Calculations on Hf3S3TeSe2 in P31m with PBE+D3(BJ) yield a formation energy referenced to the P3m1 phases of HfSSe and HfSTe of 5.792 meV atom⁻¹.